DFT results

Task: estimate the r²SCAN+rVV10 result for the (11-2) monoclinic Ti5NbC3 surface (C2/m).
Answer: surface energy 2.6 J/m²

Task: estimate the r2SCAN result for the (010) triclinic Li5NbO5 surface (P-1).
Answer: surface energy 0.6 J/m²

Q: What does r2SCAN give for the (013) surface of TaCoP (Pnma)?
A: The surface energy is 2.2 J/m².

Task: estimate the r²SCAN+rVV10 result for the (010) surface of Cu2CdGeTeSe3 (Cm).
Answer: surface energy 0.6 J/m²

Q: What does r2SCAN give for the (01-12) surface of Zr2AsS (R3m)?
A: The surface energy is 0.8 J/m².

Q: What does r2SCAN give for the (111) half-Heusler YPtSb surface (remark: may be polar)?
A: The surface energy is 1.5 J/m².

Task: estimate the r2SCAN result for the (331) surface of Nb3W (Fm-3m).
Answer: surface energy 2.7 J/m²

Q: What does r²SCAN+D4 give for the (0001) rhombohedral HfBr surface (R-3m)?
A: The surface energy is 0.1 J/m².